Calculations on Sn5SiC4 (Cm) (at 16 GPa) with r2SCAN yield a longest distance from Si to its first shell of neighbours of 3.341 Å and a change in volume of -12.87 %.
Calculations on Cu6SiGe (Pmm2) with r2SCAN yield a longest distance from Si to its first shell of neighbours of 2.631 Å.
Calculations on GeSiC (Ima2, no. 46) (at p = 9 GPa) with r2SCAN yield a longest distance from Si to its first shell of neighbours of 1.893 Å and a change in volume of -7.052 %.
With PBEsol, we obtain for ordered FeCo2Si1.5Ge0.5 (Pmm2, no. 25) (+1% uniaxial deformation along [001]) a longest distance from Si to its first shell of neighbours of 2.552 Å and a mean transverse strain of -0.251 %.
With r²SCAN+D3(BJ), we obtain for C3H6Cl6Si3 (P-1, no. 2) (at p = 2 GPa) a longest distance from Si to its first shell of neighbours of 2.063 Å and a change in volume of -13.06 %.
Calculations on the lanthanum rhodium silicide LaRhSi2 (Cmcm, no. 63) (-1% uniaxial deformation along [010]) with r2SCAN yield a longest distance from Si to its first shell of neighbours of 2.498 Å and a mean transverse strain of 0.350 %.
With r2SCAN, we obtain for the titanium nickel silicide TiNi2Si6 (Immm, no. 71) (-1% (010) biaxial strain) a longest distance from Si to its first shell of neighbours of 2.887 Å and a strain normal to the (010) plane of 0.908 %.
With r2SCAN, we obtain for YPdGeSi (Cmcm, no. 63) a longest distance from Si to its first shell of neighbours of 2.425 Å.
Calculations on Ge4SiC3 (Pmm2, no. 25) (at p = 2 GPa) with r²SCAN+rVV10 yield a longest distance from Si to its first shell of neighbours of 1.929 Å and a change in volume of -6.031 %.
Calculations on Ni2Si (dinickel silicide) (Pnma, no. 62) (+2% uniaxial deformation along [010]) with r2SCAN yield a longest distance from Si to its first shell of neighbours of 2.646 Å and a mean transverse strain of -0.722 %.
Calculations on X2-Y2SiO5 (C2/c) (+1.5% biaxial strain in the (010) plane) with r2SCAN yield a longest distance from Si to its first shell of neighbours of 1.648 Å and a strain normal to the (010) plane of -0.699 %.
With r2SCAN, we obtain for ordered Y2Si2.5Ge0.5 (C2/m, no. 12) (-0.5% uniaxial deformation along [001]) a longest distance from Si to its first shell of neighbours of 3.011 Å and a mean transverse strain of 0.094 %.